Calculated properties

At the r²SCAN+rVV10 level, V7CH3Se14 (P3) (remark: the magnetic order is undecided) shows a net magnetization of 0.34 μB per atom.
At the r²SCAN level, the (01$\bar{1}$2) surface of VTi$_{2}$ScO$_{6}$ (R3) (remark: may be polar) shows a surface energy per unit area of 1.38 J m⁻².
According to r²SCAN, Hf5ZrS8 (Pm) has a ΔE$_{f}$ of -1.75 eV per atom.
According to HSE06+D3, a neutral S vacancy in PdMo13S26 (R3) has a net magnetic moment of the vacancy supercell relative to the pristine supercell of 0.00 Bohr magnetons.